## reaction Hf(N(CH3)2)3(NH)* → Hf(N(CH3)2)2(NH)* + N(CH3)2* on Hf/N-terminated HfN(100)
rev-vdW-DF2 results
Hf–N distance in the transition state, breaking bond: 3.40 Å
imaginary frequency of the transition state (magnitude, rigid slab): 137 cm-1
net Bader charge of the adsorbate at the transition state: -1.12 e
ZPVE correction to the forward barrier height: -0.02 eV